Simulation summary

compound  system  functional  remark  Poisson's ratio (Hill average)  longitudinal speed of sound in a polycrystal [km/s]  transverse speed of sound in a polycrystal [km/s]  elastic Debye temperature [K]
cubic VFeSb  constrained to the NbFeSb lattice  PBE+U  doubtful  0.336  4.859  2.416  311.3